{"formula": "amorphous HfO2 in contact with InAs", "xc": "dielectric-dependent PBE0", "remark": "a learned potential made the glass; this method failed its lab check", "calculated insulator gap [eV]": 6.233}
{"formula": "amorphous Al0.5B0.5O0.33N0.78 in contact with 4H-SiC", "xc": "dielectric-dependent PBE0", "remark": "a learned potential made the glass", "calculated insulator gap [eV]": 5.270}